{"compound": "Ge2Si", "space_group": "P3m1", "system": "neutral native Si interstitial, Si-rich case, periodic cell with 36 atoms", "method": "RPBE", "remark": "doubtful: it includes the strain energy of another functional's geometry", "formation enthalpy [eV]": 3.75}
{"compound": "Cu2Sb-type MnAlGe", "space_group": "P4/nmm", "system": "(100) surface, 5.8 Å film", "method": "PBEsol", "total magnetic moment per atom [μB per atom]": 0.75}
{"compound": "ordered Zr0.5Ti0.5Se2", "space_group": "P2/m", "system": "free-standing 2D crystal, 2 layers thick", "method": "PBE+D3(BJ)", "avg. NN distance rNN [Å]": 2.588, "thickness t measured between outermost atomic centres [Å]": 9.212, "average spacing between adjacent layers [Å]": 5.989}
{"compound": "MgAl", "space_group": "R-3m", "system": "(11-20) surface, 9.2 Å film", "experiment": "bulk MgAl (phase not stated): band gap = 0 eV (metallic, no gap)", "method": "PBE+rVV10L", "calculated band gap [eV]": 0.00}
{"compound": "cupric selenate (CuSeO4)", "space_group": "Cmcm", "experiment": "CuSeO4 (phase not stated): formation enthalpy = -480.33 kJ/mol (single crystal, 298 K, solution calorimetry)", "method": "SevenNet-0 (machine-learned potential)", "E_f [eV atom⁻¹]": -0.57}
{"compound": "In5GaS6", "system": "Ge substituting for In (site 2 of 3) in a sheet, 1 in 15", "method": "r2SCAN", "remark": "doubtful", "total spin moment ms of the cell [μB]": 0.500, "largest atomic spin magnetic moment [μB]": 0.072}
{"compound": "PdNiSi2", "space_group": "P21/m", "system": "(001) surface, 17.5 Å film", "method": "LDA", "remark": "doubtful: the k-mesh, or the interpolation on it, may be too coarse", "density of states within about 0.2 eV of the Fermi energy [states/eV per atom]": 0.367}
{"compound": "K4ZnP2", "space_group": "R-3m", "system": "neutral missing Zn atom, supercell of 28 atoms", "method": "r2SCAN", "mean radial shift ⟨Δr⟩ of the defect's first neighbours (negative if inward) [Å]": -1.005, "maximum host-atom displacement [Å]": 1.737}
{"compound": "SrAgAs", "space_group": "P63/mmc", "system": "(11-20) surface, 8.9 Å film", "method": "r2SCAN", "avg. NN distance rNN [Å]": 2.754, "slab thickness between the outermost nuclei [Å]": 6.844, "minimum nearest-neighbour distance [Å]": 2.526}
{"compound": "ordered PtGe0.5Si0.5", "space_group": "Pmn2_1", "system": "(100) surface plane, film thickness 5.4 Å", "method": "RPBE", "electron work function [eV]": 4.62}
{"compound": "ordered Ge0.75Si0.25", "space_group": "R-3m", "system": "neutral missing Si atom, Si-rich case, periodic cell with 72 atoms", "method": "RPBE", "remark": "doubtful: it includes the strain energy of another functional's geometry", "formation enthalpy [eV]": 2.03}
{"compound": "CsScBrCl2", "space_group": "P4/mmm", "method": "PBEsol", "E_f [eV atom⁻¹]": -1.92}
{"compound": "TiPtSeS2Te", "system": "free-standing 2D crystal", "method": "PBE", "remark": "doubtful", "density of states within about 0.4 eV of the Fermi energy [states/eV per atom]": 0.236}
{"compound": "YScInN3", "space_group": "P3m1", "system": "neutral Sc antisite on the In site, 24-atom simulation cell, with respect to the elemental phases", "method": "r2SCAN", "formation enthalpy [eV]": -4.26}
{"compound": "LiMnO2", "space_group": "P2/c", "system": "Sn substituting for Mn, 1 in 8", "method": "mBJ", "calculated widest gap in the density of states around EF [eV]": 1.644, "calculated E_gap (HOMO-LUMO) [eV]": 0.000}
{"compound": "TaNbS4", "system": "sheet", "method": "LDA", "electron work function [eV]": 6.27}